DFT results

| crystal | case | theory | remark | thermochemical threshold energy at 0 K [eV] |
|---|---|---|---|---|
| gas-phase OH⁺ formation via e⁻ + MoF4(OH) → MoF4 + OH⁺ + 2e⁻ | - | PBE0-D3(BJ)//ωB97X-D3(BJ) | not checked against measurements | 16.22 |
| O atom elimination from PtOF upon gas-phase electron capture to leave the PtF⁻ anion | - | ωB97M-V//ωB97X-D3(BJ) | not checked against measurements; a ground state's spin is unsure | 2.04 |
| the gas-phase dissociative electron attachment e⁻ + C3F3 → CF2C + CF⁻ | parent molecule: trifluoropropargyl radical | r2SCAN-D4//ωB97X-D3(BJ) | not checked against measurements | 5.16 |
| gas-phase dissociative ionization e⁻ + Ir(C5Me5)(C2H4)2 → Ir(C5Me5)(C2H4)⁺ + C2H4 + 2 e⁻ | - | B2GP-PLYP-D3(BJ)//ωB97X-D3(BJ) | not checked against measurements | 8.30 |
| gas-phase DEA reaction CClI + e⁻ → CCl + I⁻ | - | ωB97M-V//ωB97X-D3(BJ) | not checked against measurements | -1.10 |
| the gas-phase dissociative electron attachment e⁻ + TaF5(OMe2) → TaF4(OMe2) + F⁻ | - | PBE0-D3(BJ)//ωB97X-D3(BJ) | not checked against measurements | 2.94 |
| gas-phase dissociative ionization e⁻ + SiMe2(CF3) → SiMe(CF3)⁺ + CH3 + 2 e⁻ | - | ωB97M-V//ωB97X-D3(BJ) | not checked against measurements | 11.48 |
| gas-phase dissociative ionization e⁻ + Li(dmae) → Li + dmae⁺ (rearranged) + 2 e⁻ | dmae: 2-dimethylaminoethoxo | PBE0-D3(BJ)//ωB97X-D3(BJ) | not checked against measurements | 8.97 |
| the gas-phase dissociative ionization e⁻ + MoCl2(OH) → MoCl2⁺ + OH + 2 e⁻ | - | B2GP-PLYP-D3(BJ)//ωB97X-D3(BJ) | not checked against measurements | 12.87 |
| the gas-phase dissociative electron attachment e⁻ + MgBr(NH2) → Mg(NH2) + Br⁻ | - | B2GP-PLYP-D3(BJ)//ωB97X-D3(BJ) | not checked against measurements | 0.96 |
| the gas-phase dissociative ionization e⁻ + Ru(allyl)(CO) → Ru(CO)⁺ + allyl + 2 e⁻ | - | CCSD(T)//ωB97X-D3(BJ) | not checked against measurements; a large triples correction | 10.54 |
| the gas-phase dissociative ionization e⁻ + Sn(O2CH) → Sn⁺ + O2CH + 2 e⁻ | - | CCSD(T)//ωB97X-D3(BJ) | not checked against measurements | 11.34 |
| gas-phase dissociative electron attachment e⁻ + In(allyl)2 → In(allyl)⁻ + allyl | - | CCSD(T)//ωB97X-D3(BJ) | not checked against measurements | 0.13 |
| the gas-phase dissociative ionization e⁻ + CH3CHF → C2H3F + H⁺ + 2 e⁻ | parent molecule: 1-fluoroethyl radical | ωB97M-V//ωB97X-D3(BJ) | not checked against measurements | 14.98 |
| the gas-phase dissociative ionization e⁻ + Ta(O)H → TaH⁺ + O + 2 e⁻ | - | ωB97M-V//ωB97X-D3(BJ) | not checked against measurements; a ground state's spin is unsure | 15.13 |
| gas-phase dissociative electron attachment e⁻ + Ni(C2Me2)(CO)3 → Ni(C2Me2)(CO)2⁻ + CO | C2Me2: 2-butyne | ωB97M-V//ωB97X-D3(BJ) | not checked against measurements; the double hybrid and the other functionals disagree | 0.42 |
| the gas-phase dissociative electron attachment e⁻ + Hf(O)H2 → HfH2 + O⁻ | - | CCSD(T)//ωB97X-D3(BJ) | not checked against measurements | 6.52 |
| gas-phase dissociative ionization e⁻ + n-C5H12 → nPr + C2H5⁺ + 2 e⁻ | parent molecule: pentane | CCSD(T)//ωB97X-D3(BJ) | - | 11.82 |
| gas-phase electron-impact dissociative ionization e + B(CF3)Cl2 → BCl2⁺ + CF3 + 2e | - | PBE0-D3(BJ)//ωB97X-D3(BJ) | not checked against measurements | 11.52 |
| gas-phase dissociative ionization e⁻ + Cu(acac)(OH2) → Cu(acac) + H2O⁺ + 2 e⁻ | acac: acetylacetonato | r2SCAN-D4//ωB97X-D3(BJ) | not checked against measurements | 13.15 |
| gas-phase electron-impact dissociative ionization e + GeH2(OH)2 → GeH(OH)2⁺ + H + 2e | - | r2SCAN-D4//ωB97X-D3(BJ) | not checked against measurements | 10.91 |
| gas-phase electron-impact dissociative ionization e + RuCl2(CO)2 → RuCl2(CO)⁺ + CO + 2e | - | B2GP-PLYP-D3(BJ)//ωB97X-D3(BJ) | not checked against measurements; a ground state's spin is unsure | 11.03 |
| the gas-phase dissociative ionization e⁻ + SiH2(NMe3) → SiH2 + NMe3⁺ + 2 e⁻ | - | ωB97M-V//ωB97X-D3(BJ) | not checked against measurements | 9.09 |
| gas-phase dissociative electron attachment e⁻ + GaMe2(NCO) → GaMe(NCO) + CH3⁻ | - | PBE0-D3(BJ)//ωB97X-D3(BJ) | not checked against measurements | 3.19 |
| gas-phase electron-impact dissociative ionization e + NCO → CN⁺ + O + 2e | parent molecule: the neutral radical of the isocyanato ligand | B2GP-PLYP-D3(BJ)//ωB97X-D3(BJ) | not checked against measurements | 19.91 |
| gas-phase dissociative electron attachment e⁻ + Et2S2 → CH3CHSSCH2CH3 + H⁻ | parent molecule: diethyl disulfide | CCSD(T)//ωB97X-D3(BJ) | not checked against measurements | 3.27 |
| gas-phase DEA reaction AsO2H + e⁻ → AsO2 + H⁻ | - | ωB97M-V//ωB97X-D3(BJ) | not checked against measurements | 1.66 |
| gas-phase dissociative ionization e⁻ + SiH(OMe)3 → Si(OMe)3⁺ + H + 2 e⁻ | - | B2GP-PLYP-D3(BJ)//ωB97X-D3(BJ) | not checked against measurements | 10.02 |
| the gas-phase dissociative electron attachment e⁻ + IrF(CO) → Ir(CO) + F⁻ | - | ωB97M-V//ωB97X-D3(BJ) | not checked against measurements | 0.91 |
| gas-phase dissociative electron attachment e⁻ + TeEtF → TeF⁻ + C2H5 | - | B2GP-PLYP-D3(BJ)//ωB97X-D3(BJ) | not checked against measurements | 0.12 |
| the gas-phase dissociative electron attachment e⁻ + GaCl2(OCH2CF3) → GaCl2⁻ + OCH2CF3 | - | B2GP-PLYP-D3(BJ)//ωB97X-D3(BJ) | not checked against measurements | 0.83 |
| gas-phase dissociative electron attachment e⁻ + Si(vinyl)Cl → Si(vinyl)⁻ + Cl | - | B2GP-PLYP-D3(BJ)//ωB97X-D3(BJ) | not checked against measurements | 3.47 |